Computed values

When C on O's site next to N on O's site in HfZrO4 (Pc) (polar orthorhombic phase, Hf and Zr in alternate (001) planes, charge 0, spin 1/2, on the O site with 2 Hf and 2 Zr at a mean 2.19 Å and the O site with 2 Hf and 2 Zr at a mean 2.19 Å, about C1 symmetry, nucleus: Hf with 6 O at 2.03 to 2.39 Å and 1 C at 2.60 Å, 2.6 Å from the atom with the most spin) is calculated with DD-PBE0 on HSE06 geometries, the net spin within the atom's Voronoi cell is 0.048 electrons.

We ran rev-vdW-DF2 on cyclo[C(O)CCH2CH2CHCCH2CH2](ads) on Pt(111) (remark: this method missed its lab check) and found that its formation energy w.r.t. H2O(g) + CH4(g) + H2(g) is 7.66 eV.

When C on As's site next to interstitial H in zinc-blende AlAs (F-43m) (charge 0, C3v symmetry, local vibrational mode: the 2nd highest of 9, 2-fold degenerate) is calculated with r2SCAN meta-GGA, the KE(defect C)/KE(mode) is 0.59, the KE(defect H)/KE(mode) is 0.33, the proportion of the vibrational mode's kinetic energy carried by an Al neighbour 2.02 Å away from the C of the defect (greatest share of 3 such neighbours) is 0.03, the kinetic energy distribution (KED) fraction for the 2nd most contributing of 3 Al atoms located 2.02 Å from the defect C is 0.03 and the kinetic energy distribution (KED) fraction for the 3rd most contributing of 3 Al atoms located 2.02 Å from the defect C is 0.03.

We ran LAK on r2SCAN+rVV10 geometries on 2H-MoS2 (P63/mmc) with Cl on 1% of the S sites (3.7×10²⁰ cm⁻³) (bulk layered crystal, periodic array of neutral dopants, at the undoped r2SCAN+rVV10 lattice, site symmetry m, no spin-orbit coupling) (remark: not checked against measurements; another form is close in energy, and other methods may prefer it) and found that its ΔE_VBM (doped minus undoped, host cores aligned) is -0.008 eV, its spectral weight PKm(k) of the valence band edge state is 99 %, its Cl contribution to the valence band maximum is 0.1 %, its valence-band-edge spin splitting ΔEv (minority − majority) is 0.012 eV, its doping-induced conduction band edge shift (aligned at the host cores) is -0.015 eV and its retained spectral weight at the conduction band minimum (CBM) is 86 %.

When the product complex of the gas-phase protolysis Rh(EtCp)(chd) + HI → Rh(chd)I + EtCpH (singlet; EtCpH: 1-ethylcyclopentadiene, chd: 1,3-cyclohexadiene) is calculated with PBE0-D3(BJ)//ωB97X-D3(BJ) (remark: not checked against measurements), the H − H(separated reactants) at 298 K is -57.0 kJ/mol.

When the saddle point for the gas-phase Ti(CH3)Cl3 + AlH(CH3)2 → TiHCl3 + Al(CH3)3 ligand-exchange reaction (S = 0 pathway, step 1 of 2) is calculated with ωB97X-D3(BJ), the d(Ti–C) for the bond broken by the reaction is 2.12 angstrom, the bond order (Mayer) of the Ti–C bond broken on going from reactants to products is 1.04, the d(Al–H) for the bond broken by the reaction is 1.68 angstrom, the bond order (Mayer) of the Al–H bond broken on going from reactants to products is 0.43, the r_Ti–H (bond formed during the reaction) is 1.77 angstrom and the Mayer bond order (MBO) of the Ti–H bond created during the reaction is 0.49.

We ran HSE06 (partly with r2SCAN force constants) + T-matrix and Boltzmann transport on a substitutional Be atom in carbon (Fd-3m) (1 × 10^20 defects per cm^3, each with charge +1 and 3 unpaired electrons, no phonon scattering by free carriers) (remark: the same calculation in r2SCAN missed its lab check on dopants that give free carriers; leaves out scattering by the defect's spin or reorientation; from a small supercell, whose images affect the defect strongly) and found that its lattice thermal conductivity at 300 K with a boundary scattering length of 20 nm is 64.8 W m⁻¹ K⁻¹, its lattice thermal conductivity at 300 K with a boundary scattering length of 100 nm is 185 W m⁻¹ K⁻¹ and its lattice thermal conductivity at 300 K with a boundary scattering length of 1000 nm is 451 W m⁻¹ K⁻¹.

When the reaction AsH* → As* + H* (decomposition of an adsorbed fragment; the group's H moves to a surface Ge atom that is two bonds from its site) bridging the two atoms of one dimer (Ge and Ge) on Ge-terminated Si(001)-2×1, otherwise clean (computational cell spanning 2.36 nm^2) is calculated with RPBE//r2SCAN+rVV10 (remark: r2SCAN+rVV10 missed its lab check on barriers; the path was followed in a higher electronic state), the activation energy is 0.96 eV and the reverse barrier is 0.48 eV.

When the gas-phase abstraction WH2Cp2 + CF3 → WHCp2 + CHF3 is calculated with r2SCAN-D4//ωB97X-D3(BJ) (remark: the same calculation in ωB97M-V missed its lab check on transition metals' reaction enthalpies; strong spin-orbit coupling is left out), the ΔH_rxn at 298 K is -119.5 kJ/mol.

When the band of the O-H stretch of OH bonded to Si (one mode per cell) at the reacting site before the step B-O-H* + HfCl4 → B-O-HfCl3* + HCl (earlier: BCl3 binds at O-H and loses Cl as HCl, then H2O replaces the grafted group's Cl with OH, releasing HCl (twice)) on α-cristobalite SiO2(101) surface with 4.9 single silanol groups per nm² (slab model with a cell area of 1.6 nm²) is calculated with rev-vdW-DF2 (remark: not checked against measurements), the surface-normal component of the infrared intensity per cell is 17 km/mol.

When MoF5(ads) on Al-precovered Mo(110) with an Al areal density of 14.3 × 10^14 cm⁻² (periodic surface cell of 1.12 square nanometres) is calculated with optB88-vdW//rev-vdW-DF2 (remark: the same calculation in rev-vdW-DF2 missed its lab check on clean surfaces; an adsorbed state may be short-lived; it may split as it lands), the E_ads (negative if bound) is -3.86 eV and the ΔE_ads relative to the clean surface (positive = weaker adsorption) is 0.22 eV.

We ran r2SCAN+rVV10 on rev-vdW-DF2 geometries on an ordered monolayer of the carboxylic acid C13H26O2 (R-COOH → RCOO* + ½ H2, R = dodecyl) on bare Nb(110) (3.72 molecules per nm², 2 per cell) (remark: not checked against measurements; a carboxylate has bent over, and binds through its carbon too) and found that its per-molecule reaction energy ΔEr (from the uncoated surface and gaseous reactant, ΔEr < 0 favorable) is -4.51 eV.